## the reaction C2H6* → C2H5* + H* on Mo(321)
harmonic transition-state theory on RPBE//rev-vdW-DF2 results
log10 of the backward rate constant in s⁻¹ (300 °C, per site at unit coverages): 0.6
log10 of the reaction probability per collision from the gas (300 °C): -9.2

## the reaction SiClI2* → SiI2* + Cl* on Si-terminated tetragonal MoSi2(112)
harmonic transition-state theory on rev-vdW-DF2 results
remark: this method missed its lab check on barriers; a pose with a barely broken bond is lower; the saddle is mainly another motion than the bond's breaking
log10 of the backward rate constant in s⁻¹ (300 °C, per site at unit coverages): 6.8